Al_3 on α-cristobalite SiO2(101) with 4.9 F/nm², unreacted adsorbed state / DFT-PBEsol (remark: the same calculation in r2SCAN+rVV10 missed its lab check; rests on an intact structure that is metastable against reacting with the surface) / energy of the heaped or upright form less the flat-lying form: 0.07 eV
5-atom Mo cluster on TiN(111), with a full layer of O in the places of the next N, and H on one O in three, unreacted adsorbed state / RPBE (remark: the same calculation in r2SCAN+rVV10 missed its lab check; rests on an intact structure that is metastable against reacting with the surface; an idealized termination) / energy of the heaped or upright form less the flat-lying form: -1.59 eV